{"compound": "CsCuCl2", "space_group": "P4/nmm", "method": "LAK", "remark": "doubtful: it includes the strain energy of another functional's geometry", "enthalpy of formation [eV atom⁻¹]": -1.5}
{"compound": "LaYRu2Si2", "space_group": "P4mm", "method": "DFT-PBEsol", "DOS near EF (about ±0.2 eV) [states/eV per atom]": 0.732, "shear modulus (VRH average) [GPa]": 50.67, "polycrystalline Young's modulus (Hill) [GPa]": 128.4, "elastic stiffness c11 [GPa]": 205.4, "elastic stiffness c12 [GPa]": 75.08, "elastic stiffness c13 [GPa]": 53.52}